Simulation summary

Crystal  Space group  Theory  Theoretical onset–gap separation (E_onset − E_gap) [eV]  Threshold energy for direct absorption of 10 per micrometer [eV]  α_direct at λ = 589 nm [per μm]  Maximum theoretical PV efficiency for a 0.5-micrometer-thick absorber (direct absorption only) [%]
K3TaTeSe3  R3m, rhombohedral  r2SCAN+rVV10 shifted to the HSE06 gap  0.00  2.94  0.00  8.1
PuO2Cl2  Pnma, orthorhombic  r2SCAN shifted to the HSE06 gap  0.04  2.57  0.00  12.9